Calculated properties

1. ordered Ge₀.₀₆₂₅Si₀.₉₃₇₅ [No. 38], (010) in-plane biaxial strain of -2.4%, no out-of-plane cell relaxation: GFN1-xTB (tight binding) elastic strain energy 17.39 meV atom⁻¹, avg. in-plane stress (+ = tension) -5.565 GPa
2. ordered Si₀.₅Ge₀.₅ [No. 156], strained +2.25% in shear between [11̄00] and [0001]: PBEsol elastic strain energy 1.581 meV atom⁻¹, stress in shear 1.061 GPa
3. LiCo₂S₂O₂ [No. 8], (001) in-plane biaxial strain of +2.4%: PET-OMat-S (machine-learned potential) elastic strain energy 6.616 meV atom⁻¹, avg. in-plane stress (+ = tension) 3.339 GPa
4. Sn₆SSe₃Te₂ [No. 12], (001) in-plane biaxial strain of +2.4%: PET-OMat-S (machine-learned potential) elastic strain energy 6.253 meV atom⁻¹, avg. in-plane stress (+ = tension) 1.442 GPa
5. ordered Sn₀.₅Si₀.₅Se₂ [No. 5], (001) in-plane biaxial strain of -0.5%: MACE-MPA-0 (machine-learned potential) elastic strain energy 0.187 meV atom⁻¹, avg. in-plane stress (+ = tension) -0.183 GPa
6. Al₇N₂P₃As₂ [No. 44], +3% axial strain in the [001] direction: GFN1-xTB (tight binding) elastic strain energy 3.033 meV atom⁻¹, axial stress under uniaxial loading (tensile positive) 1.818 GPa
7. Mg₂ScTa [No. 25], (001) in-plane biaxial strain of +2%: MACE-MPA-0 (machine-learned potential) elastic strain energy 5.459 meV atom⁻¹, avg. in-plane stress (+ = tension) 2.091 GPa
8. ordered Hg₀.₅Zn₀.₅S₀.₅Se₀.₅ [No. 160], -3.6% axial strain in the [0001] direction: PBE elastic strain energy 7.959 meV atom⁻¹, axial stress under uniaxial loading (tensile positive) -2.666 GPa
9. rutile magnesium difluoride [No. 136], uniaxially strained by -4.5% along [100], zero transverse strain: PBE+D3 elastic strain energy 10.87 meV atom⁻¹, axial stress under uniaxial loading (tensile positive) -6.029 GPa
10. ordered Sn₀.₅Ge₀.₅Si₂N₄ [No. 6], -1.5% axial strain in the [001] direction: SevenNet-0 (machine-learned potential) elastic strain energy 1.770 meV atom⁻¹, axial stress under uniaxial loading (tensile positive) -3.052 GPa
11. MnFeCo₃Ni₃ [No. 99], uniaxially strained by +2% along [110], zero transverse strain: PET-OMat-S (machine-learned potential) elastic strain energy 3.970 meV atom⁻¹, axial stress under uniaxial loading (tensile positive) 5.530 GPa
12. WMoN3F3 [Cm], +2.4% biaxial strain in the (100) plane, other dimensions held: PET-OMat-S (machine-learned potential) elastic strain energy 12.19 meV atom⁻¹, avg. in-plane stress (+ = tension) 4.592 GPa
13. hexagonal germanium(IV) oxide, (101̄0) in-plane biaxial strain of +2%: PBE elastic strain energy 2.645 meV atom⁻¹, avg. in-plane stress (+ = tension) 1.688 GPa
14. BaCaTi2O6 [P4/mmm], -0.8% uniaxial strain along [110]: r2SCAN elastic strain energy 0.816 meV atom⁻¹, axial stress under uniaxial loading (tensile positive) -2.420 GPa
15. HfSSe [No. 12], strained +0.75% in shear between [010] and [001]: PET-OMAD-S+D3(BJ) (machine-learned potential) elastic strain energy 0.188 meV atom⁻¹, stress in shear 0.372 GPa
16. Ga₂AlP₃ [No. 119], (110) in-plane biaxial strain of +2%, no out-of-plane cell relaxation: GFN1-xTB (tight binding) elastic strain energy 8.181 meV atom⁻¹, avg. in-plane stress (+ = tension) 2.837 GPa